Simulation summary

Formula	Space group	Theory	Result
tetragonal YbCuGeH	#129	DFT (PBE)	theoretical density 8.82 g/cm3; energy above the lowest-energy combination of other phases 4 meV per atom; cohesion energy 3.28 eV/atom; DOS at E_F 0.62 per eV per atom
tetragonal LaPdBi₂ intermetallic	#129	r2SCAN meta-GGA	theoretical density 9.97 g/cm3; energy above the lowest-energy combination of other phases 21 meV per atom; DOS at E_F 0.62 per eV per atom